| Formula | Symmetry | Functional | Remark | K/μ | Speed of sound (longitudinal) [km s⁻¹] | Sound velocity vT (shear mode) [km s⁻¹] | Debye velocity [km s⁻¹] | Debye temperature TD [K] | Minimum lattice thermal conductivity [W/(m K)] |
|---|---|---|---|---|---|---|---|---|---|
| PtY6Se2S3 | C2/m | DFT (r2SCAN) | metallic, and in good metals electrons carry most of the heat | 1.80 | 4.93 | 2.78 | 3.09 | 325 | 0.73 |